{"compound": "RuMoGe4", "space_group": "P2_1/m, no. 11", "method": "vdW-DF-C09", "DOS near EF (about ±0.4 eV) [states/eV per atom]": 0.428}
{"compound": "rhombohedral FeCuO2", "system": "manganese on the iron site (Mn_Fe), 1 in 7", "method": "PBEsol+SOC", "DOS near EF (about ±0.4 eV) [states/eV per atom]": 0.665, "total magnetization of the cell [Bohr magnetons]": 30.04, "largest local spin magnetic moment μ_spin [Bohr magnetons]": 3.754, "maximum magnitude of the site-projected orbital moment [Bohr magnetons]": 0.036}
{"compound": "Bi2Pb2KCs", "space_group": "Cm, no. 8", "system": "tin on the bismuth site (Sn_Bi), 1 in 12", "method": "DFT (PBEsol)", "remark": "doubtful: this method may have relaxed the cell to another structure than the given one", "DOS near EF (about ±0.4 eV) [states/eV per atom]": 0.298}
{"compound": "Pt6Ga8Si", "space_group": "R-3", "system": "neutral Ga vacancy (6-fold site), 30-atom cell", "method": "HSE06 hybrid DFT", "DOS near EF (about ±0.4 eV) [states/eV per atom]": 0.176}